Y6AlS4 in Cmcm by r2SCAN => real part of the dielectric function at 633 nm -5.6, Im(ε) at 633 nm 11
monoclinic Nb2Te2S in P2_1/m by r2SCAN => bare conduction-electron plasma energy Ep 1.91 eV, minimum principal-axis bare plasma energy ħω_p,min 1.22 eV, lowest plasmon excitation energy 19.65 eV, absorptance averaged over the solar spectrum in the opaque limit 59 %, visible light transmittance of a 10 nm film 33 %, spectral extent of optical hyperbolicity 0.00 eV
tetragonal Ba2CaAu3Bi4 in P-4m2 by r²SCAN+rVV10 => volume-normalized absorption cross section of a small nanosphere in water (400–700 nm) 15 μm²/μm³, volume-normalized absorption cross section of a small nanosphere in water (700–1350 nm) 7.4 μm²/μm³
tetragonal Zr4In2N in I4_1/amd by r2SCAN => first-neighbor distance r(Zr–N) 2.21 Å, first-neighbor distance r(Zr–In) 3.12 Å
monoclinic C3H7N4Cl in C2/c by r²SCAN+rVV10 shifted to the HSE06 gap => direct absorption edge (α = 1 μm⁻¹) 5.54 eV, calculated absorption onset relative to the band gap 0.18 eV, direct absorption edge (α = 10 μm⁻¹) 5.73 eV, optical absorption coefficient for vertical transitions at a wavelength of 589 nm 0.00 per μm, ideal solar conversion efficiency of a 0.5 micron thick PV cell without phonon-assisted absorption 0.0 %
monoclinic La2Rh2Al3 in C2/m by r2SCAN => free-carrier plasma frequency 3.64 eV, Fermi velocity vF (rms) 4.25 ×10⁵ m/s, ρ0λ product 17.4 ×10⁻¹⁶ Ω m², lowest free-carrier plasma energy 2.88 eV, max. plasma freq. 4.47 eV, figure of merit ρλ along the optimal transport axis 12.1 ×10⁻¹⁶ Ω m²
tetragonal NiPd2Pt in P4/mmm by r2SCAN => bare conduction-electron plasma energy Ep 6.65 eV, minimum principal-axis bare plasma energy ħω_p,min 6.50 eV, lowest plasmon excitation energy 23.88 eV, −ε′/ε″ (633 nm) 0.90, absorptance averaged over the solar spectrum in the opaque limit 24 %, visible light transmittance of a 10 nm film 20 %
tetragonal Fe2Rh9Ir in P4/mmm by r2SCAN => D(EF) 0.97 per eV per atom